Computed values

Ge3Si3N8 in Pm, +0.8% biaxial strain in the (001) plane by r²SCAN => total energy per atom referenced to zero strain 1.729 meV/atom, mean biaxial stress (tension positive) 3.307 GPa
Zn5S3Te2 in C2 by GGA-PBEsol => orientationally averaged effective hole mass (harmonic average) 0.304 m₀
ScBN2 in P3m1, at 5 GPa by revPBE (remark: doubtful) => electron effective mass m* 0.82 m₀
In2Ga3PAs4 in R3m, at 2 GPa by PET-MAD-S 1.6+D3(BJ) (machine-learned potential) => volume per atom 23 A^3/atom
ZrSiC2 in R3m, -0.8% uniaxial strain along [0001] by GGA-PBEsol => mean lateral strain ε_lat 0.212 %
Ge2Mn2O5 in P-3m1 by rev-vdW-DF2 => crystal density 5.271 g cm⁻³, nearest-neighbor distance averaged over all atoms 2.040 Å, unit-cell parameter a 2.869 Å, c-axis lattice parameter 14.81 Å, mean distance between the manganese site and the 6 closest atoms 1.920 Å
NaAs in P4/mmm by GGA-PBEsol => average DOS within approximately ±0.2 eV of the Fermi level 0.343 states/eV per atom
GeSn4C5 in R3m by r2SCAN+rVV10 (remark: doubtful: it includes the strain energy of another functional's geometry) => ΔEf 1.1 eV/atom
Ga4PAs2Sb in I-42m by GGA-PBE => volume per atom 25 A^3/atom
TiSnS4 in P3m1 by GW (G₀W₀@PBE) => calculated bandgap 1.2 eV
W2Mo2S7Se in Pm by PET-OMAD-S+D3(BJ) (machine-learned potential) => ΔEf -1.0 eV/atom
SrBrI in P3m1 by LDA => elastic modulus C33 20.70 GPa, elastic modulus C44 7.44 GPa
Fe6Co6PtNi in P4mm, -0.5% biaxial strain in the (100) plane by GGA-PBE => volume per atom 12 A^3/atom
HfZr3S8 in P-4m2, at 6 GPa by GGA-PBEsol => unit-cell parameter a 4.292 Å, c-axis lattice parameter 12.33 Å, crystal density 5.180 g cm⁻³, nearest-neighbor distance averaged over all atoms 2.506 Å, minimum distance from Hf to its nearest neighbors 2.502 Å, maximum first-shell bond length around hafnium 2.502 Å
ZrTiSi2 in Pmn21 by PET-OMat-S (machine-learned potential) => volume per atom 16 A^3/atom
Ca2Y2CP2 in P-6m2 by GGA-PBEsol (remark: doubtful) => average DOS within approximately ±0.2 eV of the Fermi level 0.133 states/eV per atom
Nb4C3Si MAX phase, -3% uniaxial strain along [0001], other dimensions held by GGA-PBEsol => calculated bandgap 0.0 eV
Ta2NbWCo12 in I4/mmm, -0.8% biaxial strain in the (001) plane by PET-OMAD-S (machine-learned potential) => total energy per atom referenced to zero strain 1.705 meV/atom, mean biaxial stress (tension positive) -3.016 GPa
Rb2Sr8Si3S5 in Fmm2 by RPBE (remark: doubtful: it includes the strain energy of another functional's geometry) => ΔEf -0.9 eV/atom
In2FBr in P4/mmm by PET-MAD-S 1.6 (machine-learned potential) => Voigt–Reuss–Hill shear modulus 4.47 GPa, aggregate Young's modulus Y (VRH) 12.50 GPa, elastic modulus C11 28.78 GPa, elastic modulus C12 24.37 GPa, elastic modulus C13 8.88 GPa, elastic modulus C33 44.72 GPa
In6P5As in P3m1 by GGA-PBEsol => crystal density 4.921 g cm⁻³, nearest-neighbor distance averaged over all atoms 2.551 Å, unit-cell parameter a 4.181 Å, c-axis lattice parameter 20.48 Å, mean distance between the indium site and the 4 closest atoms 2.560 Å
In2SeS in P-6m2 by rev-vdW-DF2 => ΔEf -0.5 eV/atom
CuPt-ordered Ga2PAs by PW91 => calculated lowest direct band-gap energy E_dir 0.965 eV; vs lab value: GaP0.5As0.5 (alloy, F-43m): smallest direct gap = 2.04 eV (polycrystal, 1e+17 carriers per cm³, 300 K, electroreflectance)
ReSeO6 in P6/mmm, at 3 GPa by GGA-PBE => calculated bandgap 0.0 eV
Mn3CoNi8 in P4/mmm, +3.38% shear strain between [001] and [100] by LDA => magnetization M 0.9 μB per atom
KLiTa2O6 in R3, +2.4% biaxial strain in the (0001) plane by GGA-PBE => unit-cell parameter a 5.769 Å, c-axis lattice parameter 13.85 Å, crystal density 6.288 g cm⁻³, nearest-neighbor distance averaged over all atoms 2.032 Å, minimum distance from K to its nearest neighbors 2.757 Å, maximum first-shell bond length around potassium 2.938 Å
In2AlAs2Sb in P3m1 by PET-OMat-S (machine-learned potential) => volume per atom 30 A^3/atom
InGa3O6 in R-3, R-3 order with 12% unlike pairs by revPBE+D3(BJ) => calculated bandgap 2.3 eV; vs lab value: (In0.25Ga0.75)2O3 (alloy): band gap = 4.55 eV (PLD film)
Co3Pd in Pmm2 by r²SCAN => average DOS within approximately ±0.2 eV of the Fermi level 0.661 states/eV per atom, Fermi-surface average of vF 3.662 10⁵ m/s, spin polarization around the Fermi energy -63.34 %, maximum site-projected spin moment 2.006 Bohr magnetons
CoNiSb6 in C2/m by GGA-PBE => magnetization M 0.0 μB per atom
AlB7As8 in Pmm2 by r2SCAN+D3(BJ) (remark: doubtful: the gap is so narrow that the bands may be crossed or inverted) => calculated bandgap 0.0 eV
tungsten(VI) sulfide (WS3) in P-421m by PET-MAD-S 1.6 (machine-learned potential) (remark: doubtful) => relative energy E_rel (reference: P6/mmm structure) -154.1 meV/atom